Simulation summary

When Mg2PtPd3 [Cmmm, no. 65] is calculated with PBEsol, the mean density of states in a window of roughly ±0.4 eV centred on E_F is 0.511 states/eV per atom.

We ran r2SCAN+D3(BJ)-ATM on the (110) surface of Pt2Pd [I4/mmm] (3.9 Å film) and found that its E_vac − E_F is 5.58 eV.

When Rh7In [Fm-3m] is calculated with WC, the mean density of states in a window of roughly ±0.4 eV centred on E_F is 1.112 states/eV per atom.

We ran SCAN+rVV10 on Mg2Ag3In [P-3m1, no. 164] and found that its computed band gap is 0.00 eV.